Computed values

When a surface Ir atom (bonded to 9 Ir, and to Xe of the adsorbate; 1.2 Å below the adsorbate-free surface's top heavy atom) beside reacted XeF2 (split into Xe (on Ir) and 2 × F (on Ir)) on Ir(111), with a quarter layer of O in fcc hollows (2×2) (coverage 0.98 per nm²) is calculated with RPBE ΔSCF on r²SCAN+rVV10 geometries (remark: its lab check passed, but had no case like this; other products may be lower), the Ir 4f7/2 XPS peak position on a Fermi-referenced binding-energy scale calibrated with one measured line is 60.22 eV and the XPS chemical shift of Ir 4f7/2 from the substrate component is -0.59 eV.